First-principles data

Q: What does r²SCAN+rVV10 give for a freestanding sheet of monoclinic Pb2SrO2Cl2 [C2/m, #12] (number of layers: 1) (remark: doubtful)?
A: The hole mass (harmonic mean over directions) is 5.804 m_e.

Q: What does PBEsol give for orthorhombic Rb3CsBr4F4 [Amm2, #38] (remark: doubtful)?
A: The hole mass (harmonic mean over directions) is 2.416 m_e.

Task: estimate the r²SCAN result for monoclinic AuBa4PTeS [Pm, #6].
Answer: hole mass (harmonic mean over directions) 0.661 m_e

Q: What does vdW-DF give for orthorhombic Mg3Ca5C16 [Fmmm, #69]?
A: The hole mass (harmonic mean over directions) is 1.742 m_e.

Task: estimate the r²SCAN result for tetragonal NbK2FrO4 [I-42m, #121].
Answer: hole mass (harmonic mean over directions) 2.889 m_e

Task: estimate the r²SCAN result for Zn4Si3GeO12 [R3].
Answer: hole mass (harmonic mean over directions) 2.090 m_e and energy of mixing from ZnGeO3 and ZnSiO3 in the R3c structure 6.209 meV/atom

Q: What does rVV10 give for a sheet of Hf2ZrSnS8 [C2/m] (1 layer)?
A: The hole mass (harmonic mean over directions) is 0.387 m_e.

Q: What does r²SCAN+D3(BJ) give for monoclinic Ge3AsP2 [C2/m, #12]?
A: The hole mass (harmonic mean over directions) is 0.329 m_e.

Task: estimate the r²SCAN result for monoclinic RuOsP4 [P2/m, #10].
Answer: hole mass (harmonic mean over directions) 0.376 m_e

Q: What does HSE12 give for trigonal InGeTe3 [P-31m, #162] (remark: doubtful)?
A: The hole mass (harmonic mean over directions) is 0.294 m_e.

Q: What does BEEF-vdW give for monoclinic Sn5CdTeS5 [Cm, #8]?
A: The hole mass (harmonic mean over directions) is 0.359 m_e.

Q: What does LMBJ give for triclinic Ga2NP [P1, #1]?
A: The hole mass (harmonic mean over directions) is 0.506 m_e.

Q: What does vdW-DF2 give for RbPtO6I [P312] (remark: doubtful)?
A: The hole mass (harmonic mean over directions) is 5.958 m_e.

Q: What does PBEsol give for orthorhombic GaAgMg2Se2S2 [Fmm2, #42] (remark: doubtful: two programs disagree under PBEsol)?
A: The hole mass (harmonic mean over directions) is 1.914 m_e.

Task: estimate the HSE06 result for PdSeO3 [C2/m] (remark: doubtful: differences from other cells or methods may come from unequal k-meshes, smearings or other settings).
Answer: hole mass (harmonic mean over directions) 2.569 m_e

Task: estimate the r²SCAN result for trigonal IrNaRb2Cl6 [P-3m1, #164].
Answer: hole mass (harmonic mean over directions) 3.025 m_e